First-principles data

- hydroxylated m-HfO$_{2}$(001) slab with 7.6 bridge-bonded OH per nm² of surface, surface Hf atom (bonded to 6 O, and to O of the adsorbate; 1.1 Å below the adsorbate-free surface's top heavy atom; one of 2 alike) beside intact adsorbed CO2, coverage 0.95 per nm²: HSE06 ΔSCF on r2SCAN+rVV10 geometries (remark: its lab check passed, but had no case like this; its calibration, in a metal, may not carry over; a bond of the surface opens; less sure for a transition metal in a compound) core-level Hf 4f7/2 binding energy (from the vacuum level of the adsorbate-free surface, calibrated to one measured line) 21.63 eV